Simulation summary

AFQMC on cohesion (with the RPA's size correction) predicts that ordered Mg0.75Zn0.25O [Pm-3m] has a cohesive energy by AFQMC of 4.81 eV per atom and a share of the cohesive energy that comes from correlation of 33 %.
AFQMC on cohesion (with the RPA's size correction) gives Sc4C3 [I-43d] a cohesive energy by AFQMC of 6.05 eV per atom and a share of the cohesive energy that comes from correlation of 40 %.